With HSE06 hybrid DFT, we obtain for the (001) surface of PtPd3Ge2 (space group C2/c, #15) (3.8 Å film) a vacuum work function of 4.71 eV. Calculations on a neutral Zn vacancy in Ti3ZnC2 (space group P63/mmc) (48-atom cell, from the pure elements) with DFT (PBEsol) yield a formation enthalpy of 1.81 eV. Calculations on a substitutional germanium impurity at the silicon site in Ni2LiSi (space group Fm-3m, #225) (1 in 8) with r2SCAN+SOC yield a near-Fermi-level density of states (DOS, window half-width ≈ 0.4 eV) of 0.543 states/eV per atom. With PET-OMAD-S+D3(BJ) (machine-learned potential), we obtain for BaSrH2Br4 (space group Pm) a Hill-averaged shear modulus GH of 10.45 GPa, an isotropic Young's modulus in the Voigt–Reuss–Hill (VRH) scheme of 27.42 GPa, a highest Gamma-point phonon wavenumber of the calculated cell of 4074 1/cm, a mixing energy relative to BaHBr2 and SrHBr2 in the Pm structure of -0.997 meV per atom, a Poisson's ratio (Voigt–Reuss–Hill average) of 0.312 and a polycrystalline P-wave velocity of 2.945 km/s. With DFT (PBEsol), we obtain for the (11-20) surface of SrMg5P4 (space group P-3m1) (6.3 Å film) an ionization energy of 4.46 eV. With r2SCAN meta-GGA, we obtain for a substitutional sulfur impurity at the selenium site in Li4SeO5 (space group C2/c, #15) (1 in 4) an energy of substitution of -1.54 eV. With SevenNet-0 (machine-learned potential), we obtain for Ru4TiTa3 (space group Im-3m, #229) a ΘD (elastic) of 174.6 K. With r2SCAN+rVV10, we obtain for a substitutional tantalum impurity at the titanium site in Ti2ZrTe6 (space group P-31m, #162) (1 in 6) an a of 6.669 Å, a c-axis length of 6.704 Å, a ⟨d⟩ from the doped site to its 6 NNs of 2.806 Å and a per-atom volume change ΔV/V0 of 0.066 %. With r2SCAN meta-GGA, we obtain for a substitutional magnesium impurity at the silver site in CuAg2SbSe4 (space group I-42m, #121) (1 in 8) an energy of substitution of -2.22 eV. Calculations on a neutral Ca interstitial in CaLa5Au6 (space group C2/m) (24-atom cell, from the pure elements) with AM05 (remark: doubtful: it includes the strain energy of another functional's geometry) yield a formation enthalpy of 1.13 eV. With DFT (PBEsol), we obtain for GaIn8Mg6 (space group R-3, #148) a ΔHf of -0.03 eV atom⁻¹. With r2SCAN meta-GGA, we obtain for the (100) surface of Sc5Si2Te2 (space group Cmce, #64) (14.2 Å film) a near-Fermi-level density of states (DOS, window half-width ≈ 0.2 eV) of 1.005 states/eV per atom. With r2SCAN meta-GGA, we obtain for the (010) surface of LaCu2F6 (space group C2/m) (4.1 Å film) a near-Fermi-level density of states (DOS, window half-width ≈ 0.2 eV) of 0.593 states/eV per atom, a near-EF spin polarization of -100 % and a highest spin magnetic moment among all atomic sites of 0.429 Bohr magnetons. Calculations on the (001) surface of CrLaF6 (space group Fm-3m, #225) (12.6 Å film) with HSE12s yield an ionization energy of 9.13 eV. Calculations on a substitutional lithium impurity at the copper site (site 1 of 4) in zeta-Sn3Cu10 (space group P6_3/m, #176) (1 in 20) with WC (remark: doubtful: it includes the strain energy of another functional's geometry) yield an energy of substitution of -0.72 eV. Calculations on Ta2W5MoN8 (space group P1) with r2SCAN meta-GGA yield an a of 2.877 Å, a unit-cell edge length b of 6.427 Å and a c-axis length of 9.563 Å.